monoclinic aluminium oxide (Al2O3) (#8) was studied in r2SCAN, where its ΔHf equals -3.26 eV atom⁻¹. As measured, Al2O3 (phase not stated) has a formation enthalpy of -1669.8 kJ/mol (298 K).

Within r2SCAN, rhombohedral Al2BiLaO6 (#146) is found to have a ΔHf of -2.93 eV atom⁻¹.

rhombohedral SnCd2Te3 (#160) was studied in r2SCAN, where its ΔHf equals -0.44 eV atom⁻¹.

Within r2SCAN, tetragonal Cu3SiS4 (#121) is found to have a ΔHf of -0.54 eV atom⁻¹.